DFT results

We ran r²SCAN+U shifted to the HSE06 gap on Ni3TiSn2(PO4)6 [R3] and found that its zero-frequency electronic refractive index is 1.78, its ε_inf is 3.17, its RI at 589 nm is 1.82, its Δn(λ → ∞) is 0.067, its optical anisotropy Δn (589 nm) is 0.071 and its ν_d is 28.
When ScPd2Ga2 [Pmmn] is calculated with r²SCAN, the imaginary part of the dielectric constant due to interband transitions at 0.5 eV is 62, the imaginary part of the dielectric constant due to interband transitions at 0.75 eV is 42, the imaginary part of the dielectric constant due to interband transitions at 1 eV is 36, the imaginary part of the dielectric constant due to interband transitions at 1.25 eV is 25, the imaginary part of the dielectric constant due to interband transitions at 1.5 eV is 18 and the imaginary part of the dielectric constant due to interband transitions at 2 eV is 14.
We ran r²SCAN on CaAgF4 [I4/mcm] and found that its bulk modulus K is 81 GPa.
We ran r²SCAN+rVV10 on C15H22AlNO [P-1] and found that its EFG V_zz (N) is -9.19 ×10²¹ V/m², its η_Q(N) is 0.17, its N quadrupolar coupling constant C_Q (absolute value) is 4.54 MHz, its highest-frequency N NQR line is 3.60 MHz, its EFG V_zz (Al) is 6.25 ×10²¹ V/m² and its η_Q(Al) is 0.54.
We ran r²SCAN on HfTi2 [P-62m] and found that its computed E_gap with SO coupling is 0.00 eV.
When MgIn4SnS8 [R3m] is calculated with r²SCAN, the first-neighbor distance r(Mg–S) is 2.47 Å, the first-neighbor distance r(In–S) is 2.49 Å and the first-neighbor distance r(Sn–S) is 2.76 Å.
When Sr2Mg3ZnGe4 [P-4m2] is calculated with r²SCAN, the Zn quadrupolar coupling constant C_Q (absolute value) is 0.403 MHz and the highest-frequency Zn NQR line is 0.121 MHz.
We ran r²SCAN on Mg5AgIn [P4/mmm] and found that its bulk modulus K is 46 GPa.